First-principles data

| Crystal | Space group | Case | Theory | Remark | Result |
|---|---|---|---|---|---|
| amorphous SiO2 surface bearing 4.1 OH groups per nm² | - | reaction MoF6 → MoF5* + F* at a full inhibitor layer of ethanol (bound by EtOH + OH* → C2H5O* + H2O; 3.4 per nm²), simulation cell cross-section 1.45 nm² | r2SCAN+rVV10 | not checked against measurements; one patch of a glass that a learned potential made; the slab has a lower form | transition-state energy referenced to the reactants at infinite separation 0.26 eV; activation energy from the adsorbed state 0.68 eV; reaction energy with the products still adsorbed, referenced to the separated reactants -0.09 eV |
| dissociation of an isolated SnClI2 molecule into SnI2 and Cl⁻ upon capture of a free electron | - | - | CCSD(T)//ωB97X-D3(BJ) | not checked against measurements | thermochemical threshold at 0 K -1.47 eV |
| Al5Mo intermetallic | R-3c | point defect Al_Mo | r2SCAN + dilute-defect thermodynamics with r2SCAN vibrations | not checked against measurements | lg cd at thermal equilibrium, 400 °C, stoichiometric material, cd per lattice site -7.3; base-10 logarithm of the equilibrium number of defects per lattice site at 400 °C in off-stoichiometric material with 0.2 at.% excess aluminum -2.7; base-10 logarithm of the equilibrium number of defects per lattice site at 400 °C in off-stoichiometric material with 0.2 at.% excess molybdenum -20.6 |
| Si(ads) on Mo(110) predosed with Br to 6.2 atoms per nm² | - | cell cross-section 1.12 nm^2 | r2SCAN+rVV10//rev-vdW-DF2 | the same calculation in rev-vdW-DF2 missed its lab check on clean surfaces | energy of formation from SiH4(g) and H2(g) -0.48 eV; adsorption energy difference from the bare surface (positive if weaker) 0.72 eV |
| S adatom on a freestanding 2H-WSe2 monolayer | - | - | dielectric-dependent range-separated hybrid r2SCAN | the same atoms are lower as another defect; a charge is only barely stable; such values missed their lab check | ε(0/-) − Ev 2.53 eV; Ec − ε(0/-) 0.05 eV; absolute (0/-1) transition level (vacuum level = 0) -3.24 eV |
| AuAl intermetallic | P2_1/m | point defect Al_i, cell_angle_beta 92 | r2SCAN + defect scattering theory | not checked against measurements | direction-averaged residual resistivity per atomic percent in the dilute limit 8.74 μΩ cm per at.%; specific residual resistivity along the a axis (dilute limit) 10.5 μΩ cm per at.%; residual resistivity increase per at.% of defects along [010], dilute limit 9.58 μΩ cm per at.%; dilute-limit defect resistivity per at.% for current along c 6.15 μΩ cm per at.% |
| otherwise hydrogen-terminated 4H-SiC(0001) surface with steps one bilayer high | - | reaction SiH3Cl(g) → SiH3* + Cl* (dissociative adsorption; SiH3 goes to the C atom and Cl to the Si atom) at an atom of a step's edge and the lower terrace's nearest (bare C and bare Si), periodic surface cell, 2.62 nm² | r2SCAN+rVV10 | - | interatomic distance of the newly created Si-C bond in the reaction product 1.93 Å; interatomic distance of the newly created Cl-Si bond in the reaction product 2.08 Å |
| β-Si3N4 | P6_3/m | point defect Nb_Si, μ_tot(q = -1) = 2 μB, μ_tot(q = -2) = 1 μB | HSE06 + one-dimensional multiphonon theory | such values missed their lab check badly, and real capture can be far faster | direct NMP electron capture cross section, 300 K, charge state -1 2.9e-17 cm²; direct NMP electron capture cross section, 150 K, charge state -1 4.6e-18 cm²; direct NMP electron capture cross section, 450 K, charge state -1 6.2e-17 cm²; direct multiphonon rate coefficient for electron capture at T = 300 K into the defect with initial charge q = -1 3.9e-10 cm³/s; Ea of the electron capture cross section around 300 K, defect initially in charge state -1 0.06 eV |